First-principles data

We ran GGA-PBEsol on Ca3MgO8 (space group R-3) and found that its directionally averaged hole effective mass (harmonic mean) is 1.812 m_0 and its mixing energy relative to MgO2 and CaO2 in the Pa-3 structure is 19.59 meV per atom.
When CdCu2GeS3Se (space group Cm) is calculated with mBEEF, the directionally averaged hole effective mass (harmonic mean) is 0.410 m_0.
When alpha-SnS (space group Pnma) is calculated with r2SCAN+rVV10, the directionally averaged hole effective mass (harmonic mean) is 0.378 m_0. When it is measured, the hole mass is 0.95 m_e (orthorhombic, density-of-states).
When a 2D sheet of Ge3As2P (space group C2/m) (1 layer) is calculated with rVV10, the directionally averaged hole effective mass (harmonic mean) is 1.204 m_0.
We ran r²SCAN on ordered MgZr0.25Ti0.75O3 (space group P-1) and found that its directionally averaged hole effective mass (harmonic mean) is 0.810 m_0.
When ordered Mg0.5Cd0.25Hg0.25Se (space group I-4) is calculated with WC, the directionally averaged hole effective mass (harmonic mean) is 0.303 m_0.
When Ge6SnSi3C6 (space group Pm) is calculated with GGA-PBEsol (remark: doubtful: the gap is so narrow that the bands may be inverted), the directionally averaged hole effective mass (harmonic mean) is 0.490 m_0.
We ran GGA-PBEsol on ordered Li2TlI0.5Cl2.5 (space group I-42m) (remark: doubtful) and found that its directionally averaged hole effective mass (harmonic mean) is 1.645 m_0.